fluorinated monoclinic HfO2(001), with 7.6 bridging F per nm², then modified (added HF: 0.9 per nm²), recoil ejection of HfF3 from the surface, kick along the outward normal to the group HfF3 as a whole with ligands that it shared with its neighbours, which has 4 Hf-O and 2 F-Hf bonds to the surface and whose Hf lies 1.74 Å below the highest atom, 1.06 nm² cell at 0 K, one trajectory after a recoil of 11.89 eV, the departing fragment being the kicked atoms with any ligands that hung on them, less any that have broken away | r2SCAN molecular dynamics (remark: may be off, as the trajectory didn't conserve energy well) | largest surface-ward force on the departing fragment 5.10 eV/Å | height of the departing fragment above its starting position at the greatest restoring force 0.49 angstrom